DFT results

Within DFT-PBEsol, H2PbMoO6 (No. 148) (remark: doubtful: it includes the strain energy of another functional's geometry) is found to have an E_form of -1.14 eV atom⁻¹. Within DFT-PBE, 4H-SiC (remark: doubtful: it includes the strain energy of another functional's geometry) is found to have an E_form of -0.27 eV atom⁻¹. In the lab, it shows a formation enthalpy of -66.6 kJ/mol (4H). InGaO3 (No. 12) was studied in SevenNet-0 (machine-learned potential), where its E_form equals -1.66 eV atom⁻¹. Ag2PbO2 (No. 141) was studied in DFT-r2SCAN, where its E_form equals -0.46 eV atom⁻¹. Within DFT-PBEsol, TiWNb2O8 (No. 6) is found to have an E_form of -2.59 eV atom⁻¹. Within DFT-PBEsol, Sn2PbCaO6 (No. 99) is found to have an E_form of -1.85 eV atom⁻¹. Within PET-MAD-S 1.6 (machine-learned potential), CuAuTi2Si4 (No. 115) is found to have an E_form of -0.37 eV atom⁻¹. LiAlSn2O6 (R3) was studied in SevenNet-l3i5 (machine-learned potential), where its E_form equals -1.99 eV atom⁻¹. Within DFT (LDA), GeSb2S4 (R-3m) (remark: doubtful: it includes the strain energy of another functional's geometry) is found to have an E_form of -0.14 eV atom⁻¹. NaBiSn2O6 (P4mm) was studied in DFT-PBE, where its E_form equals -1.46 eV atom⁻¹. Within DFT-r2SCAN, SnLa2N2S2 (No. 187) is found to have an E_form of -1.00 eV atom⁻¹. HgSiNP (P3m1) was studied in DFT-PBE, where its E_form equals 0.16 eV atom⁻¹. Within DFT-PBEsol, Zr4AlN3 (P63/mmc) (remark: doubtful: it includes the strain energy of another functional's geometry) is found to have an E_form of -1.78 eV atom⁻¹. Within DFT-PBEsol, WGeSi2O8 (No. 156) is found to have an E_form of -2.17 eV atom⁻¹. Al2LaNaGe2 (No. 25) was studied in DFT-r2SCAN (remark: doubtful: it includes the strain energy of another functional's geometry), where its E_form equals -0.42 eV atom⁻¹. Within SevenNet-l3i5 (machine-learned potential), HgCaMg2S4 (No. 160) is found to have an E_form of -1.18 eV atom⁻¹. Within DFT-PBEsol, Hf2CN (No. 123) is found to have an E_form of -1.57 eV atom⁻¹. Within r2SCAN+rVV10, ScBN2 (No. 164) is found to have an E_form of -0.22 eV atom⁻¹. Within PET-OMat-S+D3(BJ) (machine-learned potential), GaIn3Se2S2 (No. 160) is found to have an E_form of -0.55 eV atom⁻¹. Within PBE+U, CrCaBO4 (No. 37) is found to have an E_form of -2.73 eV atom⁻¹. TaHfVSe6 (No. 156) was studied in PBE+D3(BJ), where its E_form equals -0.90 eV atom⁻¹. Sc2In3Ga3O12 (R3) was studied in DFT-PBEsol, where its E_form equals -2.23 eV atom⁻¹. Within WC, Mn4GaAlB4 (Cmmm) (remark: doubtful: it includes the strain energy of another functional's geometry) is found to have an E_form of -0.41 eV atom⁻¹. Within DFT-PBE, MnTiN (No. 119) is found to have an E_form of -0.82 eV atom⁻¹. Within r2SCAN+D3(BJ), AgNaO (No. 216) (remark: doubtful: it includes the strain energy of another functional's geometry) is found to have an E_form of -0.61 eV atom⁻¹. Sr2N (No. 166) was studied in PBE+D3(BJ), where its E_form equals -0.60 eV atom⁻¹. V4GeS8 (No. 216) was studied in DFT-r2SCAN (remark: doubtful: it includes the strain energy of another functional's geometry), where its E_form equals -1.03 eV atom⁻¹. Within DFT-PBE, TaAlN2O (No. 69) is found to have an E_form of -0.89 eV atom⁻¹. Within PBE+U, VTlCaO4 (No. 19) is found to have an E_form of -2.50 eV atom⁻¹. Within DFT-r2SCAN, Zr2LaKSe6 (No. 123) is found to have an E_form of -1.60 eV atom⁻¹. Within DFT-r2SCAN, AuScO2 (R-3m) (remark: doubtful: it includes the strain energy of another functional's geometry) is found to have an E_form of -2.43 eV atom⁻¹. Within DFT-PBEsol, BiSbS3 (No. 71) is found to have an E_form of -0.05 eV atom⁻¹.